Calculated properties

Formula	Case	Functional	Remark	Result
the aqueous cleavage of the Si-N bond of Si(NHSiH3)(NH2)2-NHSiH3 (a cluster model of silicon nitride) by F⁻ with NH4⁺	3 further explicit waters, etchant at 1 mol/L, its parts already together, associative path	PBE0-D3(BJ)/SMD//B3LYP-D4	this method missed its lab check	Gibbs energy change ΔG for forming the prereaction complex from the separated reactants at 25 °C 13.2 kJ mol⁻¹; Gibbs free energy of the first transition state (Si-F bond formation) relative to the separated reactants at 25 °C 48.0 kJ mol⁻¹; ΔG of the first intermediate (adduct) vs. separated reactants at 25 °C 37.1 kJ mol⁻¹; Gibbs free energy of the second transition state (H transfer) relative to the separated reactants at 25 °C 37.9 kJ mol⁻¹; ΔG of the second intermediate vs. separated reactants (adduct, 25 °C) 24.9 kJ mol⁻¹; TS3 free energy vs. free reactants (Si-N bond rupture, 25 °C) 36.5 kJ mol⁻¹
the aqueous cleavage of the Al-N bond of AlF2(H2O)-NHAl(OH)2(H2O) (a cluster model of AlN) by acid hydrolysis with H3O⁺	3 further explicit waters, etchant at 1 mol/L, hydrolysis	PBE0-D3(BJ)/SMD//B3LYP-D4	this method missed its lab check; includes the metal's uptake of water; the metal may hold too few waters; forms with a further bridge, which can be much lower, were left out	Gibbs energy change ΔG for forming the prereaction complex from the separated reactants at 25 °C -19.3 kJ mol⁻¹; ΔG(separated reactants → TS) at 25 °C for Al–N rupture 41.2 kJ mol⁻¹; product-complex free energy at 25 °C, referenced to the free reactants -73.2 kJ mol⁻¹
the aqueous oxidation of the Si-Ge bond of SiH(GeH3)2-GeH3 (a cluster model of SiGe) by H2SO5	3 further explicit waters, etchant at 1 mol/L, its parts already together, one-step oxidation	r²SCAN-D4/SMD//B3LYP-D4	this method missed its lab check	Gibbs energy change ΔG for forming the prereaction complex from the separated reactants at 25 °C 35.5 kJ mol⁻¹; relative Gibbs energy of the TS referenced to separated reactants (Si-O forms, Ge-O forms, Si-Ge breaks, O-O breaks, 2 H transfers, 25 °C) 99.5 kJ mol⁻¹; product-complex free energy at 25 °C, referenced to the free reactants -380.3 kJ mol⁻¹
aqueous oxidation of the Si-B bond of SiH2(OH)-BH3⁻ (a cluster model of boron-doped silicon) by H2O2 with HF	extra explicit H2O: 3, etchant: 1 M and preassociated, oxidation: single-step	r²SCAN-D4/SMD//B3LYP-D4	this method missed its lab check	Gibbs energy change ΔG for forming the prereaction complex from the separated reactants at 25 °C 8.5 kJ mol⁻¹; ΔG‡ relative to separated reactants for Si-O bond formation, B-O bond formation, Si-B bond breaking, O-O bond breaking and H transfer, 25 °C 67.1 kJ mol⁻¹; product-complex free energy at 25 °C, referenced to the free reactants -473.2 kJ mol⁻¹
the aqueous cleavage of the Si-Si bond of SiH3-SiH3 (a cluster model of silicon) by water	4 further explicit waters, in pure water, associative path	ωB97M-V/SMD//B3LYP-D4	this method missed its lab check	Gibbs energy change ΔG for forming the prereaction complex from the separated reactants at 25 °C 23.3 kJ mol⁻¹; ΔG of the first intermediate (adduct) vs. separated reactants at 25 °C 118.4 kJ mol⁻¹; ΔG(separated reactants → TS2) for Si–Si bond cleavage at 25 °C 127.1 kJ mol⁻¹; relative free energy of the bond-cleaved second intermediate bearing a new group on its center (25 °C, sum of isolated reactants set to zero) 110.0 kJ mol⁻¹; G(TS3, 2 H transfers) − ΣG(isolated reactants) at 25 °C 110.7 kJ mol⁻¹; product-complex free energy at 25 °C, referenced to the free reactants -54.2 kJ mol⁻¹
Si–H bond of SiH2(GeH3)–H, a SiGe cluster model, cleaved by HF2⁻ with NH4⁺ in water	3 more waters included explicitly, 1 mol dm⁻³ etchant with its components already associated, proceeds associatively	PBE0-D3(BJ)/SMD//B3LYP-D4	this method missed its lab check	Gibbs energy change ΔG for forming the prereaction complex from the separated reactants at 25 °C 27.4 kJ mol⁻¹; ΔG‡(TS1) relative to separated reactants (Si–F formation + 2 H transfers, 25 °C) 70.8 kJ mol⁻¹; ΔG(separated reactants → intermediate adduct) at 25 °C 58.3 kJ mol⁻¹; ΔG_TS2 (Si-H breaking + H transfer, T = 25 °C, relative to the free reactants) 74.4 kJ mol⁻¹; product-complex free energy at 25 °C, referenced to the free reactants -39.2 kJ mol⁻¹
the aqueous cleavage of the Sn-O bond of Sn(OH)2F-OSn(OH)3 (a cluster model of SnO2) by OH⁻	3 further explicit waters, etchant at 1 mol/L, hydrolysis	LC-ωPBE-D3(BJ)/SMD//B3LYP-D4	this method missed its lab check; includes the metal's uptake of water; the metal may hold too few waters; forms with a further bridge, which can be much lower, were left out	Gibbs energy change ΔG for forming the prereaction complex from the separated reactants at 25 °C -169.7 kJ mol⁻¹; ΔG(separated reactants → TS) at 25 °C for Sn–O rupture -122.4 kJ mol⁻¹
the aqueous cleavage of the Al-N bond of Al(NH2)2(NH3)-NHAl(NH2)2(NH3) (a cluster model of AlN) by acid hydrolysis with H3O⁺	3 further explicit waters, etchant at 1 mol/L, hydrolysis	PBE0-D3(BJ)/SMD//B3LYP-D4	this method missed its lab check; includes the metal's uptake of water; the metal may hold too few waters; forms with a further bridge, which can be much lower, were left out	Gibbs energy change ΔG for forming the prereaction complex from the separated reactants at 25 °C -347.0 kJ mol⁻¹; ΔG(separated reactants → TS) at 25 °C for Al–N rupture -294.5 kJ mol⁻¹; product-complex free energy at 25 °C, referenced to the free reactants -349.7 kJ mol⁻¹
aqueous oxidation of the Si-B bond of SiH2(OH)-BH3⁻ (a cluster model of boron-doped silicon) by H2O2 with HCl	extra explicit H2O: 3, etchant: 1 M and preassociated, oxidation: single-step	ωB97M-V/C-PCM//B3LYP-D4	this method missed its lab check	Gibbs energy change ΔG for forming the prereaction complex from the separated reactants at 25 °C -3.2 kJ mol⁻¹; ΔG‡ relative to separated reactants for Si-O bond formation, B-O bond formation, Si-B bond breaking, O-O bond breaking and H transfer, 25 °C 98.4 kJ mol⁻¹; product-complex free energy at 25 °C, referenced to the free reactants -513.8 kJ mol⁻¹
Si–O bond cleavage in Si(OH)3-OSi(OSiH3)3 (a cluster model of SiO2) by H3PO4 in aqueous solution	associative pathway, 3 additional explicit waters, etchant concentration 1 mol/L	ωB97M-V/C-PCM//B3LYP-D4	this method missed its lab check	Gibbs energy change ΔG for forming the prereaction complex from the separated reactants at 25 °C 13.0 kJ mol⁻¹; Gibbs free energy of the first transition state (Si-O bond formation) relative to the separated reactants at 25 °C 51.1 kJ mol⁻¹; ΔG of the first intermediate (adduct) vs. separated reactants at 25 °C 50.7 kJ mol⁻¹; Gibbs free energy of the second transition state (H transfer) relative to the separated reactants at 25 °C 61.7 kJ mol⁻¹; ΔG of the second intermediate vs. separated reactants (adduct, 25 °C) 62.4 kJ mol⁻¹; TS3 free energy vs. free reactants (Si-O bond rupture, 25 °C) 62.4 kJ mol⁻¹
wet-chemical oxidation of the Ge-Ge bond in a Ge(OH)2F-GeH3 cluster representing germanium by aqueous PAA (peracetic acid)	3 additional explicit water molecules, 1 M etchant, stepwise oxidation	PBE0-D3(BJ)/SMD//B3LYP-D4	this method missed its lab check	Gibbs energy change ΔG for forming the prereaction complex from the separated reactants at 25 °C 15.4 kJ mol⁻¹; ΔG‡(TS1) relative to separated reactants (Ge–O formation + 2 H transfers, 25 °C) 60.1 kJ mol⁻¹; ΔG of the first intermediate (adduct) vs. separated reactants at 25 °C 35.6 kJ mol⁻¹; ΔG_TS2 relative to the free reactants (Ge-O bond forming, T = 25 °C) 60.0 kJ mol⁻¹; ΔG of the second intermediate vs. separated reactants (adduct, 25 °C) 49.4 kJ mol⁻¹; Gibbs energy of the third transition state relative to the separated reactants (Ge-O forms, Ge-Ge breaks and O-O breaks, 25 °C) 95.0 kJ/mol
Si(GeH3)(SiH3)2-H + H2O2 reaction (aqueous Si-H oxidation, cluster model of SiGe)	3 additional explicit water molecules, 1 M etchant, stepwise oxidation	r²SCAN-D4/SMD//B3LYP-D4	this method missed its lab check	Gibbs energy change ΔG for forming the prereaction complex from the separated reactants at 25 °C 30.8 kJ mol⁻¹; ΔG(separated reactants → intermediate adduct) at 25 °C 88.0 kJ mol⁻¹; Gibbs energy at 25 °C of the 2nd TS (forming bond H–O, breaking bonds Si–H and O–O) minus that of the separated reactants 101.1 kJ mol⁻¹; product-complex free energy at 25 °C, referenced to the free reactants -378.7 kJ mol⁻¹